Simulation summary

Formula & Case & Method & Remark & ¹⁷⁷Hf isotropic hyperfine parameter a$_{iso}$ [MHz] & Dipolar ¹⁷⁷Hf hyperfine coupling constant T (A∥ = a$_{iso}$ + 2T) [MHz] \\
\hline
monoclinic hafnium(IV) oxide & Lu-Cu pair (Lu$_\text{Hf}$–Cu$_\text{i}$), charge -1, spin 1/2, about C1 symmetry, nucleus: Hf with 7 O at 2.07 to 2.28 Å and 1 Cu at 2.69 Å, 2.69 Å from the atom with the most spin & PBEsol on HSE06 geometries & hardly checked against measurements for such a metal; this charge is never the stable one; the orbital term is left out, and may be large; the isotropic part lacks core polarization & 0.22 & 3.11 \\